1. AgBiSe2 in Fd-3m: r2SCAN+rVV10 K0 66 GPa
2. Sr2BiCdO6 in P21/c: r²SCAN ΔEf -1.84 eV per atom
3. LiAgTiO3 in C2/m, gap: HSE06, wavelength: 589, thickness: 500: r2SCAN with independent particles and HSE06's gap, where absorption reaches 1 per μm (remark: by direct transitions alone, 0.06 eV above the indirect gap) photon energy at α = 1 × 10⁴ cm⁻¹ 3.26 eV
4. PbSnTeSe in R3m: HSE06 (remark: without spin-orbit coupling) theoretical band gap 0.42 eV
5. BN in F-43m: r²SCAN ΔEf -1.30 eV per atom; vs observed: formation enthalpy -266.8 kJ/mol (cubic (c-BN), 298 K, fluorine combustion calorimetry)
6. TlCu3S2 in P2_1/c: r²SCAN volumetric mass density 7.04 g/cm3, energy above the convex hull of competing phases 9 meV/atom, atomization energy per atom 3.57 eV per atom
7. Cs3RbAuCl3 in Pm-3m, temperature: 600, bands: hse06, doping: 21: Boltzmann transport with scattering in proportion to the density of states (r2SCAN's bands fitted to HSE06's, with spin-orbit coupling) thermopower at 600 K for electron doping of 10²¹ cm⁻³ in the DOS scattering model -28 uV/K, p-type Seebeck coefficient S (p = 10²¹ cm⁻³, T = 600 K, τ⁻¹ ∝ DOS) 8 uV/K
8. CuMgHg2GaTe5 in C222_1, (101) surface plane: r2SCAN+rVV10 γ_surf 0.38 J/m^2